| formula | symmetry | case | functional | remark | electron affinity [eV] |
|---|---|---|---|---|---|
| InBiS (indium bismuth sulfide) | - | two-dimensional structure | r2SCAN meta-GGA | - | 3.39 |
| BaZnOS(100) surface | Pca21 | film 6.2 angstroms in thickness | DFT (PBEsol) | - | 1.98 |
| Cu2HgSiSe2Te2(110) surface | Fmm2 | film 11.8 angstroms in thickness | DFT (PBEsol) | - | 4.96 |
| Ge3N4 | - | (0001)-oriented slab, thickness t ≈ 8 Å | DFT-LDA | - | 5.55 |
| alpha-quartz GeO2(10-11) surface | - | film 10.3 angstroms in thickness | r2SCAN+D3(BJ) | - | 6.41 |
| ordered Mg0.5Cd0.5Te(010) surface | Cm | film 11.4 angstroms in thickness | HLE16 | - | 4.21 |
| WTe2 (tungsten telluride) | P-6m2 | two-dimensional structure, 3-layer stack | rVV10 | doubtful | 3.90 |
| CsBiSTe(11-20) surface | R3m | film 6.5 angstroms in thickness | HLE17 | - | 4.20 |
| ordered Sn0.5Ge0.25Si0.25(010) surface | Pm | slab thickness 10.6 Å, H-passivated | DFT (PBEsol) | - | 3.64 |
| CdZn2STe2(100) surface | Imm2 | film 12.6 angstroms in thickness | MGGAC | - | 3.52 |
| Sr2ScO3Cl(100) surface | P4/nmm | film 8.1 angstroms in thickness | r2SCAN meta-GGA | - | 1.29 |
| CuSnSbSe3 | P21/m | (010) surface, 8.0 Å film | DFT (PBEsol) | - | 4.41 |
| GeBi2S2Te2 | R3m | two-dimensional structure, 1-layer | DFT-LDA | doubtful | 4.20 |
| ordered Sr0.75Ca0.25S(110) surface | P4/mmm | film 5.9 angstroms in thickness | r2SCAN+D3(BJ)-ATM | - | 1.61 |
| CdCN2(10-10) surface | R-3m | film 6.1 angstroms in thickness | r2SCAN meta-GGA | - | 4.60 |
| Cd3S2Se(010) surface | Cc | film 10.9 angstroms in thickness | TM | - | 4.37 |
| antifluorite Mg2Ge(110) surface | Fm-3m | film 13.5 angstroms in thickness | rSCAN | - | 3.44 |
| ordered Mg0.5Zn0.5Te(010) surface | Pna21 | film 8.9 angstroms in thickness | r2SCAN meta-GGA | - | 2.98 |
| SrHOCl(11-20) surface | P63mc | film 4.1 angstroms in thickness | AM05 | - | 0.97 |
| YLuO3 (yttrium lutetium oxide) | R3c | (11-20) facet, film 8.5 angstroms in thickness | r2SCAN+D3(BJ) | - | 2.07 |
| GdCuO2 (gadolinium copper oxide) | R-3m | (11-20) facet, film 3.6 angstroms in thickness | r2SCAN meta-GGA | - | 2.03 |
| CsScS2 (cesium scandium sulfide) | R3m | (11-20) facet, film 5.7 angstroms in thickness | HSE06 hybrid DFT | - | 1.68 |
| WSb2S(010) surface | C2/m | film 4.8 angstroms in thickness | DFT-LDA | - | 3.99 |
| Sb2AsSe2 | C2/m | two-dimensional structure, 1-layer | r2SCAN+D3(BJ) | - | 3.56 |
| BeZnS2 (beryllium zinc sulfide) | Pmn21 | (010) facet, film 14.5 angstroms in thickness | rev-vdW-DF2+U | - | 3.22 |
| RbHS(11-20) surface | R3m | film 12.9 angstroms in thickness | optB86b-vdW | - | 2.01 |
| Ba2NH(11-20) surface | P-3m1 | film 5.8 angstroms in thickness | HSE06 hybrid DFT | - | 1.07 |
| CsSnF3 (cesium tin fluoride) | Pnma | (010) facet, film 6.8 angstroms in thickness | DFT-LDA | - | 2.16 |
| Pb2O3 | R-3 | (11-20) surface, 5.8 Å film | DFT (PBEsol) | - | 4.50 |
| Ba7Sb4O | C2/m | (001) surface, 9.7 Å film | HISS+SOC | - | 1.40 |
| double perovskite Sr2ScSbO6(010) surface | P21/c | film 11.4 angstroms in thickness | HSE12s | - | 3.04 |
| CsNaPtAs2 | Cmcm | (100) surface, 13.6 Å film | HSE06 hybrid DFT | - | 2.04 |